Simulation summary

## BaSiO3 (space group C2/c), electrons
r2SCAN + SOC results
S at carrier concentration 1e+18 cm⁻³ and T = 900 K: -541 μV K⁻¹
S at carrier concentration 1e+19 cm⁻³ and T = 900 K: -345 μV K⁻¹
S at carrier concentration 1e+20 cm⁻³ and T = 900 K: -161 μV K⁻¹

## Ba4O3 (space group P-43m), holes
r2SCAN + SOC results
remark: The undoped crystal's own electrons and holes change the coefficient by 10 μV/K or more up to 10¹⁸ per cm³ at 300 K, up to 10¹⁹ at 600 K and up to 10²⁰ at 900 K, and the second set's often at heavier doping and lower temperature too. Those values, of which some even have their sign reversed, hang on the gap, and on giving electrons and holes the same relaxation time. r2SCAN usually makes a gap too narrow. HSE06 gives these bands a gap of 0.46 eV
S at carrier concentration 1e+18 cm⁻³ and T = 900 K: -22 μV K⁻¹
S at carrier concentration 1e+19 cm⁻³ and T = 900 K: 10 μV K⁻¹
S at carrier concentration 1e+20 cm⁻³ and T = 900 K: 199 μV K⁻¹
S at carrier concentration 1e+21 cm⁻³ and T = 900 K: 126 μV K⁻¹

## ErPdP (space group Pnma), hole-type charge carriers
r2SCAN + SOC results
remark: The undoped crystal's own electrons and holes change the coefficient by 10 μV/K or more up to 10¹⁹ per cm³ at 300 K, up to 10²⁰ at 600 K and up to 10²⁰ at 900 K, and the second set's often at heavier doping and lower temperature too. Those values, of which some even have their sign reversed, hang on the overlap, and on giving electrons and holes the same relaxation time. r2SCAN can close a real gap. In the DFT code and without spin-orbit coupling, HSE06 gives these bands no gap
S at carrier concentration 1e+18 cm⁻³ and T = 900 K: -33 μV K⁻¹
S at carrier concentration 1e+19 cm⁻³ and T = 900 K: -28 μV K⁻¹
S at carrier concentration 1e+20 cm⁻³ and T = 900 K: 21 μV K⁻¹
S at carrier concentration 1e+21 cm⁻³ and T = 900 K: 46 μV K⁻¹

## zincblende Ge0.5Si0.5 (space group F-43m), hole-type charge carriers
r2SCAN + SOC results
remark: The undoped crystal's own electrons and holes change the coefficient by 10 μV/K or more up to 10¹⁹ per cm³ at 900 K, and the second set's often at heavier doping and lower temperature too. Those values hang on the gap, and on giving electrons and holes the same relaxation time. r2SCAN usually makes a gap too narrow. HSE06 gives these bands a gap of 1.04 eV
S at carrier concentration 1e+18 cm⁻³ and T = 900 K: 197 μV K⁻¹
S at carrier concentration 1e+19 cm⁻³ and T = 900 K: 404 μV K⁻¹
S at carrier concentration 1e+20 cm⁻³ and T = 900 K: 234 μV K⁻¹
S at carrier concentration 1e+21 cm⁻³ and T = 900 K: 88 μV K⁻¹

## ZrAsO4 (space group Cm), conduction electrons
HSE06 + SOC results
S at carrier concentration 1e+18 cm⁻³ and T = 900 K: -749 μV K⁻¹
S at carrier concentration 1e+19 cm⁻³ and T = 900 K: -551 μV K⁻¹
S at carrier concentration 1e+20 cm⁻³ and T = 900 K: -353 μV K⁻¹
S at carrier concentration 1e+21 cm⁻³ and T = 900 K: -161 μV K⁻¹

## double perovskite strontium magnesium tungstate (space group I4/m), conduction electrons
HSE06 + SOC results
S at carrier concentration 1e+18 cm⁻³ and T = 900 K: -805 μV K⁻¹
S at carrier concentration 1e+19 cm⁻³ and T = 900 K: -606 μV K⁻¹
S at carrier concentration 1e+20 cm⁻³ and T = 900 K: -408 μV K⁻¹
S at carrier concentration 1e+21 cm⁻³ and T = 900 K: -212 μV K⁻¹

## TlNdS2 (space group R-3m), holes
r2SCAN + SOC results
S at carrier concentration 1e+18 cm⁻³ and T = 900 K: 520 μV K⁻¹
S at carrier concentration 1e+19 cm⁻³ and T = 900 K: 324 μV K⁻¹
S at carrier concentration 1e+20 cm⁻³ and T = 900 K: 151 μV K⁻¹

## Ba2Hf3O8 (space group C2/m), hole-type charge carriers
HSE06 + SOC results
S at carrier concentration 1e+18 cm⁻³ and T = 900 K: 846 μV K⁻¹
S at carrier concentration 1e+19 cm⁻³ and T = 900 K: 648 μV K⁻¹
S at carrier concentration 1e+20 cm⁻³ and T = 900 K: 449 μV K⁻¹
S at carrier concentration 1e+21 cm⁻³ and T = 900 K: 250 μV K⁻¹

## R-niobium pentoxide, hole-type charge carriers
r2SCAN + SOC results
S at carrier concentration 1e+18 cm⁻³ and T = 900 K: 828 μV K⁻¹
S at carrier concentration 1e+19 cm⁻³ and T = 900 K: 630 μV K⁻¹
S at carrier concentration 1e+20 cm⁻³ and T = 900 K: 432 μV K⁻¹
S at carrier concentration 1e+21 cm⁻³ and T = 900 K: 240 μV K⁻¹

## Ag3TaTe2Se2 (space group Cmm2), hole-type charge carriers
HSE06 + SOC results
S at carrier concentration 1e+18 cm⁻³ and T = 900 K: 596 μV K⁻¹
S at carrier concentration 1e+19 cm⁻³ and T = 900 K: 400 μV K⁻¹
S at carrier concentration 1e+20 cm⁻³ and T = 900 K: 224 μV K⁻¹
S at carrier concentration 1e+21 cm⁻³ and T = 900 K: 108 μV K⁻¹

## rhombohedral AgBiSe2 (space group R-3m), holes
HSE06 + SOC results
S at carrier concentration 1e+18 cm⁻³ and T = 900 K: 144 μV K⁻¹
S at carrier concentration 1e+19 cm⁻³ and T = 900 K: 281 μV K⁻¹
S at carrier concentration 1e+20 cm⁻³ and T = 900 K: 323 μV K⁻¹
S at carrier concentration 1e+21 cm⁻³ and T = 900 K: 146 μV K⁻¹

## CaZnAs (space group C2/m), holes
r2SCAN + SOC results
remark: The undoped crystal's own electrons and holes change the coefficient by 10 μV/K or more up to 10¹⁸ per cm³ at 600 K and up to 10¹⁹ at 900 K, and the second set's often at heavier doping and lower temperature too. Those values hang on the gap, and on giving electrons and holes the same relaxation time. r2SCAN usually makes a gap too narrow. HSE06 gives these bands a gap of 0.77 eV
S at carrier concentration 1e+18 cm⁻³ and T = 900 K: 94 μV K⁻¹
S at carrier concentration 1e+19 cm⁻³ and T = 900 K: 379 μV K⁻¹
S at carrier concentration 1e+20 cm⁻³ and T = 900 K: 242 μV K⁻¹
S at carrier concentration 1e+21 cm⁻³ and T = 900 K: 85 μV K⁻¹

## CeHf3O8 (space group P1), hole-type charge carriers
HSE06 + SOC results
S at carrier concentration 1e+18 cm⁻³ and T = 900 K: 820 μV K⁻¹
S at carrier concentration 1e+19 cm⁻³ and T = 900 K: 622 μV K⁻¹
S at carrier concentration 1e+20 cm⁻³ and T = 900 K: 424 μV K⁻¹
S at carrier concentration 1e+21 cm⁻³ and T = 900 K: 234 μV K⁻¹

## 2H-LiNbS2 (space group P6_3/mmc), conduction electrons
r2SCAN + SOC results
remark: The undoped crystal's own electrons and holes change the coefficient by 10 μV/K or more up to 10¹⁹ per cm³ at 900 K, and the second set's often at heavier doping and lower temperature too. Those values hang on the gap, and on giving electrons and holes the same relaxation time. r2SCAN usually makes a gap too narrow. HSE06 gives these bands a gap of 1.13 eV
S at carrier concentration 1e+18 cm⁻³ and T = 900 K: -306 μV K⁻¹
S at carrier concentration 1e+19 cm⁻³ and T = 900 K: -528 μV K⁻¹
S at carrier concentration 1e+20 cm⁻³ and T = 900 K: -344 μV K⁻¹
S at carrier concentration 1e+21 cm⁻³ and T = 900 K: -162 μV K⁻¹

## Sr3CaF8 (space group I4/mmm), electrons
HSE06 + SOC results
S at carrier concentration 1e+18 cm⁻³ and T = 900 K: -556 μV K⁻¹
S at carrier concentration 1e+19 cm⁻³ and T = 900 K: -359 μV K⁻¹
S at carrier concentration 1e+20 cm⁻³ and T = 900 K: -173 μV K⁻¹

## Ca2CdP2 (space group Cmc2_1), conduction electrons
HSE06 + SOC results
S at carrier concentration 1e+18 cm⁻³ and T = 900 K: -657 μV K⁻¹
S at carrier concentration 1e+19 cm⁻³ and T = 900 K: -459 μV K⁻¹
S at carrier concentration 1e+20 cm⁻³ and T = 900 K: -269 μV K⁻¹
S at carrier concentration 1e+21 cm⁻³ and T = 900 K: -111 μV K⁻¹

## aluminum thiophosphate (AlPS4) (space group P-42c), conduction electrons
r2SCAN + SOC results
S at carrier concentration 1e+18 cm⁻³ and T = 900 K: -680 μV K⁻¹
S at carrier concentration 1e+19 cm⁻³ and T = 900 K: -482 μV K⁻¹
S at carrier concentration 1e+20 cm⁻³ and T = 900 K: -287 μV K⁻¹
S at carrier concentration 1e+21 cm⁻³ and T = 900 K: -116 μV K⁻¹

## Ag2SnSiTe4 (space group Fmm2), hole-type charge carriers
HSE06 + SOC results
S at carrier concentration 1e+18 cm⁻³ and T = 900 K: 288 μV K⁻¹
S at carrier concentration 1e+19 cm⁻³ and T = 900 K: 461 μV K⁻¹
S at carrier concentration 1e+20 cm⁻³ and T = 900 K: 277 μV K⁻¹
S at carrier concentration 1e+21 cm⁻³ and T = 900 K: 112 μV K⁻¹

## Ca4MgF10 (space group I4/m), hole-type charge carriers
r2SCAN + SOC results
S at carrier concentration 1e+18 cm⁻³ and T = 900 K: 875 μV K⁻¹
S at carrier concentration 1e+19 cm⁻³ and T = 900 K: 677 μV K⁻¹
S at carrier concentration 1e+20 cm⁻³ and T = 900 K: 479 μV K⁻¹
S at carrier concentration 1e+21 cm⁻³ and T = 900 K: 283 μV K⁻¹

## Cu2MoO4 (space group Fddd), holes
r2SCAN + SOC results
S at carrier concentration 1e+18 cm⁻³ and T = 900 K: 697 μV K⁻¹
S at carrier concentration 1e+19 cm⁻³ and T = 900 K: 500 μV K⁻¹
S at carrier concentration 1e+20 cm⁻³ and T = 900 K: 304 μV K⁻¹
S at carrier concentration 1e+21 cm⁻³ and T = 900 K: 124 μV K⁻¹

## Sr2SnSeS3 (space group Ama2), conduction electrons
HSE06 + SOC results
S at carrier concentration 1e+18 cm⁻³ and T = 900 K: -592 μV K⁻¹
S at carrier concentration 1e+19 cm⁻³ and T = 900 K: -396 μV K⁻¹
S at carrier concentration 1e+20 cm⁻³ and T = 900 K: -216 μV K⁻¹
S at carrier concentration 1e+21 cm⁻³ and T = 900 K: -84 μV K⁻¹

## K2LiAlH6 (space group R-3m), hole-type charge carriers
HSE06 + SOC results
S at carrier concentration 1e+18 cm⁻³ and T = 900 K: 715 μV K⁻¹
S at carrier concentration 1e+19 cm⁻³ and T = 900 K: 516 μV K⁻¹
S at carrier concentration 1e+20 cm⁻³ and T = 900 K: 320 μV K⁻¹
S at carrier concentration 1e+21 cm⁻³ and T = 900 K: 139 μV K⁻¹

## Zn3WN4 (space group I-42m), conduction electrons
HSE06 + SOC results
S at carrier concentration 1e+18 cm⁻³ and T = 900 K: -684 μV K⁻¹
S at carrier concentration 1e+19 cm⁻³ and T = 900 K: -486 μV K⁻¹
S at carrier concentration 1e+20 cm⁻³ and T = 900 K: -292 μV K⁻¹
S at carrier concentration 1e+21 cm⁻³ and T = 900 K: -123 μV K⁻¹

## Mg3Ti2O7 (space group Cmc2_1), conduction electrons
r2SCAN + SOC results
S at carrier concentration 1e+18 cm⁻³ and T = 900 K: -839 μV K⁻¹
S at carrier concentration 1e+19 cm⁻³ and T = 900 K: -641 μV K⁻¹
S at carrier concentration 1e+20 cm⁻³ and T = 900 K: -443 μV K⁻¹
S at carrier concentration 1e+21 cm⁻³ and T = 900 K: -248 μV K⁻¹

## KMgH3 (space group Pm-3m), electrons
r2SCAN + SOC results
S at carrier concentration 1e+18 cm⁻³ and T = 900 K: -509 μV K⁻¹
S at carrier concentration 1e+19 cm⁻³ and T = 900 K: -313 μV K⁻¹
S at carrier concentration 1e+20 cm⁻³ and T = 900 K: -136 μV K⁻¹

## Y3InC (space group Pm-3m), electrons
r2SCAN + SOC results
remark: The undoped crystal's own electrons and holes change the coefficient by 10 μV/K or more up to 10²⁰ per cm³ at 300 K, up to 10²⁰ at 600 K and up to 10²¹ at 900 K, and the second set's often at heavier doping and lower temperature too. Those values hang on the overlap, and on giving electrons and holes the same relaxation time. r2SCAN can close a real gap. HSE06 gives these bands no gap
S at carrier concentration 1e+18 cm⁻³ and T = 900 K: -22 μV K⁻¹
S at carrier concentration 1e+19 cm⁻³ and T = 900 K: -24 μV K⁻¹
S at carrier concentration 1e+20 cm⁻³ and T = 900 K: -44 μV K⁻¹
S at carrier concentration 1e+21 cm⁻³ and T = 900 K: -91 μV K⁻¹

## thallium hexachloroplatinate (Tl2PtCl6) (space group Fm-3m), conduction electrons
r2SCAN + SOC results
S at carrier concentration 1e+18 cm⁻³ and T = 900 K: -678 μV K⁻¹
S at carrier concentration 1e+19 cm⁻³ and T = 900 K: -480 μV K⁻¹
S at carrier concentration 1e+20 cm⁻³ and T = 900 K: -284 μV K⁻¹
S at carrier concentration 1e+21 cm⁻³ and T = 900 K: -108 μV K⁻¹

## C6H12Li2O12S2 (space group P-1), conduction electrons
r2SCAN + SOC results
remark: The electrons are so heavy that they may hop rather than move in bands, which the calculation assumes
S at carrier concentration 1e+18 cm⁻³ and T = 900 K: -753 μV K⁻¹
S at carrier concentration 1e+19 cm⁻³ and T = 900 K: -554 μV K⁻¹
S at carrier concentration 1e+20 cm⁻³ and T = 900 K: -355 μV K⁻¹
S at carrier concentration 1e+21 cm⁻³ and T = 900 K: -145 μV K⁻¹

## CaZrTeO6 (space group P-31c), conduction electrons
HSE06 + SOC results
S at carrier concentration 1e+18 cm⁻³ and T = 900 K: -685 μV K⁻¹
S at carrier concentration 1e+19 cm⁻³ and T = 900 K: -487 μV K⁻¹
S at carrier concentration 1e+20 cm⁻³ and T = 900 K: -291 μV K⁻¹
S at carrier concentration 1e+21 cm⁻³ and T = 900 K: -106 μV K⁻¹

## ordered Ge0.1875Si0.8125 (space group P1), hole-type charge carriers
HSE06 + SOC results
S at carrier concentration 1e+18 cm⁻³ and T = 900 K: 605 μV K⁻¹
S at carrier concentration 1e+19 cm⁻³ and T = 900 K: 442 μV K⁻¹
S at carrier concentration 1e+20 cm⁻³ and T = 900 K: 250 μV K⁻¹
S at carrier concentration 1e+21 cm⁻³ and T = 900 K: 86 μV K⁻¹

## strontium metatantalate (SrTa2O6) (space group C2/m), hole-type charge carriers
r2SCAN + SOC results
S at carrier concentration 1e+18 cm⁻³ and T = 900 K: 855 μV K⁻¹
S at carrier concentration 1e+19 cm⁻³ and T = 900 K: 656 μV K⁻¹
S at carrier concentration 1e+20 cm⁻³ and T = 900 K: 458 μV K⁻¹
S at carrier concentration 1e+21 cm⁻³ and T = 900 K: 263 μV K⁻¹

## TiNiSi-type TiPtGe, conduction electrons
HSE06 + SOC results
S at carrier concentration 1e+18 cm⁻³ and T = 900 K: -1 μV K⁻¹
S at carrier concentration 1e+19 cm⁻³ and T = 900 K: -2 μV K⁻¹
S at carrier concentration 1e+20 cm⁻³ and T = 900 K: -14 μV K⁻¹
S at carrier concentration 1e+21 cm⁻³ and T = 900 K: -61 μV K⁻¹